First-principles data

When a short-circuited Mo(110)/wurtzite Al0.67Sc0.33N(0001)/Mo(110) capacitor (8 cation planes thick, ordered alloy with zigzag chains of the rarer cation, bcc Mo strained to fit the film, single domain, with Y in place of all the outermost cations at its top interface, polarized toward the top interface) is calculated with LDA on r2SCAN+rVV10 geometries (remark: the same calculation in HSE06 missed its lab check; an interface reacted), the electron barrier (interface that the polarization points away from) is 0.76 eV, the electron barrier (interface that the polarization points toward) is 1.33 eV, the hole barrier (interface that the polarization points away from) is 2.07 eV and the hole barrier (interface that the polarization points toward) is 1.51 eV.
We ran RPBE on r2SCAN+rVV10 geometries on a shorted capacitor of polar (Pca21) Hf0.5Zr0.5O2 (001) between W(110) electrodes (8 cation planes thick, ordered alloy, bcc W strained to fit the film, single domain, polarization counted from cubic fluorite, with Sn in place of all the outermost cations at its top interface, polarized away from the top interface) (remark: the same calculation in HSE06 missed its lab check; an interface reacted) and found that its electron barrier (interface that the polarization points away from) is 2.12 eV, its electron barrier (interface that the polarization points toward) is 1.89 eV, its hole barrier (interface that the polarization points away from) is 2.04 eV and its hole barrier (interface that the polarization points toward) is 2.27 eV.